| crystal | symmetry | method | remark | transverse wave speed cT in a polycrystalline solid [km s⁻¹] | Debye temperature from elastic wave velocities [K] |
|---|---|---|---|---|---|
| Mg6CrWN8 | Cm, no. 8 | PET-OMat-S+D3(BJ) (machine-learned potential) | - | 3.680 | 535.6 |
| SrBi2HfS4O2 | P1, no. 1 | MACE-MPA-0 (machine-learned potential) | - | 1.658 | 190.3 |
| V2NiRu7Si6 | Fmm2, no. 42 | PET-OMat-S (machine-learned potential) | - | 3.074 | 440.2 |
| Sr4SbAsBr2 | I-4m2 | vdW-DF2 | - | 2.075 | 206.8 |
| FeAg4Pd2Cu2 | Cm, no. 8 | EAM (force field) | - | 1.959 | 266.5 |
| FeCo4Pd4Pt | Pmm2, no. 25 | PET-OMat-S (machine-learned potential) | - | 2.664 | 371.2 |
| Hf2ZrFe | Cmc21 | SevenNet-0 (machine-learned potential) | - | 1.102 | 138.3 |
| Sn2Ge4TeS5 | Pm, no. 6 | MACE-MPA-0 (machine-learned potential) | doubtful: it relaxed to a cell whose proportions differ from the given one's by over 8% | 1.453 | 162.4 |
| Ti3Co2Ni | C2/c, no. 15 | MACE-MPA-0 (machine-learned potential) | - | 2.490 | 351.2 |
| MgPt4Ni3Pd | Fmm2, no. 42 | MACE-MPA-0 (machine-learned potential) | - | 2.283 | 314.6 |
| TaMn4Cr | Amm2, no. 38 | PET-OMat-S (machine-learned potential) | - | 3.058 | 434.6 |
| La2Ir2AlGa2 | Cm | PET-OMAD-S (machine-learned potential) | - | 1.847 | 227.0 |